According to band alignment (HSE06, as a correction to r2SCAN), the (11-20) surface plane of yttrium orthoaluminate (YAlO3) [R-3c] (against: GaAs) (remark: about 0.8 eV less on a face of like energy) has a HSE06 valence band offset (hole barrier) from GaAs of 2.40 eV and a minimum carrier injection barrier from GaAs at the lowest-energy surface in HSE06 of 2.40 eV.
According to band alignment (HSE06, as a correction to r2SCAN), the (112) surface plane of yttrium oxytungstate (Y2WO6) [P212121] (remark: from the mean of two faces 0.5 eV apart; about 0.4 eV less on a face of like energy) has a HSE06 valence band offset (hole barrier) from GaAs of 2.77 eV.